Calculated properties

Q: What does HSE give for a neutral Se vacancy defect (next to 2 Be) in monoclinic BeMgSe2 (Cm) (48-atom cell)?
A: The theoretical max. energy gap near E_F is 2.489 eV and the theoretical energy of the lowest unoccupied state relative to the highest occupied state is 2.489 eV.

Task: estimate the HSE result for the (001) surface of tetragonal In4BaGe2 (P42/mnm) (8.9 Å film) (remark: doubtful).
Answer: density of states within about 0.2 eV of the Fermi energy 0.417 states/eV per atom

Q: What does r²SCAN give for a La-on-Sr substitution in monoclinic Pd2PtSrAs (C2/m) (1 in 6)?
A: The a-axis lattice constant is 8.400 Å, the unit-cell edge length b is 8.398 Å, the unit-cell edge length c is 5.552 Å, the average distance from the dopant site to its 16 nearest neighbors is 3.324 Å and the per-atom volume change ΔV/V_0 is -0.018 %.

Task: estimate the SevenNet-l3i5 (machine-learned potential) result for monoclinic Ga2In2As3Sb (Cm).
Answer: Debye temperature Θ_D from the average sound velocity 215.1 K

Task: estimate the HSE result for a C-on-N substitution (site 1 of 4) in monoclinic GeSiN2O (Pc) (1 in 16).
Answer: theoretical max. energy gap near E_F 2.693 eV, theoretical energy of the lowest unoccupied state relative to the highest occupied state 2.693 eV, net spin magnetic moment per cell 1 Bohr magnetons and highest spin magnetic moment among all atomic sites 0.483 Bohr magnetons

Task: estimate the GGA-PBEsol result for a neutral Mg self-interstitial in trigonal Mg2CaAsSb (P3m1) (45-atom cell) (remark: doubtful).
Answer: net spin magnetic moment per cell 0.249 Bohr magnetons and highest spin magnetic moment among all atomic sites 0.049 Bohr magnetons

Q: What does GGA-PBEsol give for Zr substituting for Nb in HfNbMn2 (P4/mmm) (1 in 8)?
A: The substitutional energy is 0.36 eV.

Task: estimate the r²SCAN result for La2Pt4SnSi3 (P-4m2).
Answer: density of states within about 0.4 eV of the Fermi energy 0.476 states/eV per atom

Task: estimate the HSE result for a neutral Zr vacancy in Zr6AgIn (Pm-3) (32-atom cell, from the pure elements) (remark: doubtful: it includes the strain energy of another functional's geometry).
Answer: defect formation energy 2.52 eV

Q: What does revTPSS give for RuIr3S8 (R-3) (remark: doubtful: it includes the strain energy of another functional's geometry)?
A: The IrS2–RuS2 mixing energy (Pa-3 endmembers as reference) is 9.370 meV/atom.

Task: estimate the r²SCAN result for neutral Ge on the Pd site in tetragonal NiPdGe (P4/nmm) (24-atom cell).
Answer: density of states within about 0.4 eV of the Fermi energy 0.350 states/eV per atom

Task: estimate the BLYP result for orthorhombic Ir6LaSr2Si6 (Fmmm) (remark: doubtful: it includes the strain energy of another functional's geometry).
Answer: ΔH_f -0.85 eV per atom

Q: What does GGA-PBEsol give for the neutral N interstitial in skutterudite Fe4CeAs12 (34-atom cell)?
A: The largest displacement magnitude among host-lattice atoms is 0.307 Å.

Q: What does MS-B86bl give for the (110) surface of tetragonal Al2AgMn (P4/mmm) (7.9 Å film)?
A: The electron work function is 4.52 eV.

Task: estimate the HSE result for a Si-on-Al substitution in tetragonal AlHf2 (I4/mcm) (12.5% Si).
Answer: density of states within about 0.4 eV of the Fermi energy 0.680 states/eV per atom

Task: estimate the HSE result for the (11-20) surface of trigonal CoAs2O6 (P-31m) (9.6 Å film) (remark: not the ground state).
Answer: surface energy per unit area 1.24 J/m^2

Task: estimate the r²SCAN result for a neutral Sb vacancy defect (5-fold site) in monoclinic CaSb3 (C2/m) (32-atom cell).
Answer: mean outward relaxation of the nearest neighbours around the defect -0.269 Å and largest displacement magnitude among host-lattice atoms 0.445 Å

Task: estimate the optB88-vdW result for tetragonal Rh3V2Mg (P4/mmm).
Answer: theoretical band gap 0.00 eV

Task: estimate the r²SCAN result for Tl substituting for Cd (next to 4 Se) in Cd2Zn2Se3Te (Pm) (12.5% Tl).
Answer: net spin magnetic moment per cell 0.926 Bohr magnetons and highest spin magnetic moment among all atomic sites 0.178 Bohr magnetons

Task: estimate the GGA-PBEsol result for the (110) surface of Rh2NiAl (Fm-3m) (4.2 Å film).
Answer: surface energy per unit area 2.23 J/m^2

Task: estimate the GGA-PBEsol result for Fe2P-type Pt2Ge.
Answer: cell volume per atom 15.2 Å³/atom

Task: estimate the HSEsol result for monoclinic CdKFCl2 (P21/m).
Answer: theoretical band gap 5.20 eV

Task: estimate the GGA-PBEsol result for the (11-20) surface of hexagonal AlPdMg2 (P63/mmc) (10.9 Å film).
Answer: density of states within about 0.2 eV of the Fermi energy 0.514 states/eV per atom

Task: estimate the HSE result for the (110) surface of tetragonal CoFe4Si (P4/mmm) (7.9 Å film).
Answer: electron work function 4.65 eV

Task: estimate the OFR2 result for tetragonal Al3Nb5 (I4/mcm).
Answer: density of states within about 0.4 eV of the Fermi energy 0.739 states/eV per atom

Q: What does WC give for a neutral In self-interstitial in orthorhombic indium bismuthide (Cmce) (32-atom cell)?
A: The density of states within about 0.4 eV of the Fermi energy is 0.510 states/eV per atom.

Q: What does GGA-PBEsol give for a Cl-on-Te substitution in monoclinic RuLa3Te (C2/m) (1 in 6)?
A: The density of states within about 0.4 eV of the Fermi energy is 0.774 states/eV per atom.

Task: estimate the r2SCAN+SOC result for tetragonal Ga3NbTi4 (I4/mmm) (remark: doubtful: it includes the strain energy of another functional's geometry).
Answer: ΔH_f -0.46 eV per atom

Q: What does SCAN0 give for monoclinic AlIn2P3 (P21)?
A: The theoretical max. energy gap near E_F is 3.036 eV and the theoretical energy of the lowest unoccupied state relative to the highest occupied state is 3.036 eV.

Q: What does r2SCAN+SOC give for tetragonal Ag3Sc2 (I4/mmm)?
A: The density of states within about 0.4 eV of the Fermi energy is 0.630 states/eV per atom.

Q: What does LDA+U give for a Sn-on-Ni substitution in gamma-nickel orthosilicate (1 in 8)?
A: The net spin magnetic moment per cell is 14 Bohr magnetons and the highest spin magnetic moment among all atomic sites is 1.676 Bohr magnetons.

Task: estimate the HSE result for a neutral He interstitial in Cu6InO8Cl (Fm-3m) (32-atom cell, from the pure elements) (remark: doubtful: it includes the strain energy of another functional's geometry).
Answer: defect formation energy 1.05 eV